dehydrated amorphous SiO2 surface exposing strained silicon atoms and bearing 1.4 free OH groups per square nanometer, C atom (in C3H6O; bonded to O and 2 C, and to O of the surface) of reacted acetone (inserted into a surface Si-O bond), surface concentration Γ = 0.69 nm⁻² by PBEsol ΔSCF on r2SCAN+rVV10 geometries (remark: its lab check passed, but had no case like this; one small patch, and a learned potential made the glass; the surface is metastable, as it has a lower form; other products may be lower) → core-level C 1s binding energy (from the vacuum level of the adsorbate-free surface, calibrated to one measured line) 294.08 eV
hydrogen-passivated Si(100)-2×1 surface with a single H on every dimer atom, C atom (in C7H10Ru; bonded to 2 H and 2 C) of the adsorbed product of the step Si-H* + Ru(EtCp)(dmpd) → Si-Ru(EtCp)* + Hdmpd (dmpd = 2,4-dimethylpentadienyl), surface concentration Γ = 0.85 nm⁻² by HSE06 ΔSCF on r2SCAN+rVV10 geometries (remark: its lab check passed, but had no case like this; the product may have lower forms) → core-level C 1s binding energy (from the vacuum level of the adsorbate-free surface, calibrated to one measured line) 290.24 eV
bare amorphous InGaZnO4, C atom (in C6H15O3Si; bonded to 3 H and C; one of 3 alike) of reacted Si(OEt)4 (split into C6H15O3Si (on O and Zn) and C2H5O (on Zn)), coverage 0.86 per nm² by HSE06 ΔSCF on r2SCAN+rVV10 geometries (remark: its lab check passed, but had no case like this; one small patch, and a learned potential made the glass; other products may be lower) → core-level C 1s binding energy (from the vacuum level of the adsorbate-free surface, calibrated to one measured line) 290.53 eV
Ru(0001) slab with H adatoms in threefold fcc sites at full monolayer coverage, C atom (in C6H19N2Si, which has no bond to the surface; bonded to 3 H and N; C-N 1.49 Å; one of 3 alike) of reacted SiMe2(NMe2)2 (turned into C6H19N2Si (with H from the slab, with no bond to the surface)), surface concentration Γ = 0.99 nm⁻² by RPBE ΔSCF on r2SCAN+rVV10 geometries (remark: its lab check passed, but had no case like this; other products may be lower; the hole is probably overscreened in this small cell; a charge-transfer final state, so the main line may lie higher) → core-level C 1s binding energy (from the Fermi level, calibrated to one measured line) 287.18 eV
hydroxylated monoclinic HfO2(-111) surface (2.3 terminal OH/nm², 2.3 bridging OH/nm²), C atom (in C5H7O2; bonded to O and 2 C; one of 2 alike) of reacted acetylacetone (enol) (split into C5H7O2 (on Hf) and H (on O)), surface concentration Γ = 0.76 nm⁻² by PBEsol ΔSCF on r2SCAN+rVV10 geometries (remark: its lab check passed, but had no case like this; other products may be lower; less sure, as electrons probably drifted into a level that the hole pulls down) → core-level C 1s binding energy (from the vacuum level of the adsorbate-free surface, calibrated to one measured line) 292.17 eV
hydroxylated α-Al2O3(0001) termination with 15.3 μ-OH/nm², C atom (in C7H9Ru; bonded to 3 H and C) of the adsorbed product of the step O-H* + Ru(EtCp)2 → O-Ru(EtCp)* + EtCpH, surface concentration Γ = 0.73 nm⁻² by HSE06 ΔSCF on r2SCAN+rVV10 geometries (remark: its lab check passed, but had no case like this; the product may have lower forms) → core-level C 1s binding energy (from the vacuum level of the adsorbate-free surface, calibrated to one measured line) 289.31 eV
Ir(111) surface with a 1/4 ML (2×2) oxygen overlayer in fcc hollow sites, C atom (in C14H17Ru; bonded to H, 2 C and Ru; one of 8 alike) of the adsorbed product of the step Ru(EtCp)2 → C14H17Ru* + H* (Ru(EtCp)2 dissociates at a C-H bond of an ethyl's CH3), surface concentration Γ = 0.98 nm⁻² by r2SCAN ΔSCF on r2SCAN+rVV10 geometries (remark: its lab check passed, but had no case like this; the product may have lower forms; the hole is probably overscreened in this small cell; a charge-transfer final state, so the main line may lie higher) → core-level C 1s binding energy (from the Fermi level, calibrated to one measured line) 284.07 eV
Mo(110), with half a layer of O in threefold hollows (2×1), C atom (bonded to 3 H and C) of intact adsorbed BuSH, coverage 0.89 per nm² by RPBE ΔSCF on r2SCAN+rVV10 geometries (remark: its lab check passed, but had no case like this; at best metastable, as a reacted form is lower; the hole is probably overscreened in this small cell) → core-level C 1s binding energy (from the Fermi level, calibrated to one measured line) 284.67 eV
OH-terminated m-ZrO2(-111) (4.5 bridging OH nm⁻²), C atom (in C9H24HfN3; bonded to 3 H and N; one of 3 alike) of the adsorbed product of the step O-H* + Hf(NEtMe)4 → O-Hf(NEtMe)3* + HNEtMe, surface concentration Γ = 0.75 nm⁻² by r2SCAN ΔSCF on r2SCAN+rVV10 geometries (remark: its lab check passed, but had no case like this; the product may have lower forms) → core-level C 1s binding energy (from the vacuum level of the adsorbate-free surface, calibrated to one measured line) 290.27 eV
bare TiN(100), C atom (bonded to 3 H and C; one of 2 alike) of intact adsorbed acetylacetone (enol), coverage 0.86 per nm² by PBEsol ΔSCF on r2SCAN+rVV10 geometries (remark: its lab check passed, but had no case like this; the hole is probably overscreened in this small cell) → core-level C 1s binding energy (from the Fermi level, calibrated to one measured line) 285.21 eV
bare RuAl(110), C atom (bonded to H and 2 C, and to Ru of the surface; one of 4 alike) of intact adsorbed benzotriazole, coverage 1.00 per nm² by r2SCAN ΔSCF on r2SCAN+rVV10 geometries (remark: its lab check passed, but had no case like this) → core-level C 1s binding energy (from the Fermi level, calibrated to one measured line) 284.40 eV
(0001)-oriented β-Si3N4 with surface concentrations of 6.0 × 10¹⁴ OH/cm² and 6.0 × 10¹⁴ NH/cm², C atom (in C8H25HfN4; bonded to 3 H and N; C-N 1.48 Å; one of 2 alike) of reacted Hf(NMe2)4 (turned into C8H25HfN4 (with H from the slab, on O)), surface concentration Γ = 0.67 nm⁻² by r2SCAN ΔSCF on r2SCAN+rVV10 geometries (remark: its lab check passed, but had no case like this; the surface is metastable, as it has a lower form; other products may be lower) → core-level C 1s binding energy (from the vacuum level of the adsorbate-free surface, calibrated to one measured line) 291.43 eV
clean (001) face of TiSi2 in the C54 structure, C atom (in C5H5Co; bonded to H, 2 C and Co; one of 5 alike) of reacted CoCp(CO)2 (split into C5H5Co (on Si and Ti), CO (on Ti) and CO (on Si and Ti)), surface concentration Γ = 0.64 nm⁻² by RPBE ΔSCF on r2SCAN+rVV10 geometries (remark: its lab check passed, but had no case like this; the thin slab distorts; the surface is metastable, as it has a lower form; other products may be lower) → core-level C 1s binding energy (from the Fermi level, calibrated to one measured line) 284.43 eV
gaseous ethylbenzene (PhEt), C atom (bonded to 3 C), isolated molecule by HSE06 ΔSCF on r2SCAN+rVV10 geometries → core-level C 1s binding energy (from the vacuum level, calibrated to one measured line) 290.26 eV, core-level C 1s binding-energy shift (relative to C bonded to 4 H in gaseous CH4) -0.58 eV